DFT results

a-Hf0.49Zr0.22Al0.16Y0.13O1.86
functional: r2SCAN
remark: a learned potential made the glass
static relative permittivity: 18.0

a-Sn0.33In0.3Zn0.26Ga0.11O1.53
functional: r2SCAN
remark: a learned potential made the glass
static relative permittivity: 15.4

a-Ge0.15Si0.28Sb0.09Se0.48
functional: r2SCAN
remark: a learned potential made the glass
static relative permittivity: 11.1

amorphous In47Ga30Sn23 oxide
functional: r2SCAN+rVV10
remark: a learned potential made the glass
density: 6.417 g/cm^3
modulus of elasticity: 121 GPa
mean cationic coordination number ⟨CN⟩: 5.40
average bond length: 2.068 Å
energy of formation ΔEf: -1.84 eV/atom

amorphous Co0.85Fe0.05B0.1 alloy
functional: r2SCAN
remark: a learned potential made the glass
density: 8.591 g/cm^3
average coordination number: 12.3
average bond length: 2.454 Å
energy of formation ΔEf: 0.0720 eV/atom

a-Ge0.32Te0.68
functional: r2SCAN with HSE06's shift
remark: a learned potential made the glass
refractive index n at λ = 1550 nm: 4.735

a-Ta0.66Zn0.17Zr0.17O2.16
functional: r2SCAN with HSE06's shift
remark: a learned potential made the glass
calculated Tauc band gap: 4.69 eV
refractive index n at λ = 633 nm: 2.126

amorphous aluminum silicon oxynitride (Si/(Al+Si) = 0.18, N/(N+O) = 0.25)
functional: r2SCAN with HSE06's shift
remark: a learned potential made the glass
calculated Tauc band gap: 4.95 eV
refractive index n at λ = 633 nm: 1.772

a-Hf0.55Al0.36Ti0.09O1.82
functional: r2SCAN
remark: a learned potential made the glass
static relative permittivity: 15.5

a-Si–C (18 at.% Si and 82 at.% C, 2.303 g/cc)
functional: r2SCAN+rVV10
remark: a learned potential made the glass
modulus of elasticity: 216 GPa
average coordination number: 3.30
average bond length: 1.638 Å
energy of formation ΔEf: 0.565 eV/atom
hydrostatic stress (compression positive): -2.2 GPa

amorphous Si25Ag9Se66
functional: r2SCAN with HSE06's shift
remark: a learned potential made the glass
refractive index n at λ = 1550 nm: 2.452

a-Nb0.59Ta0.41O2.5
functional: r2SCAN with HSE06's shift
remark: a learned potential made the glass
calculated Tauc band gap: 4.29 eV
refractive index n at λ = 633 nm: 2.157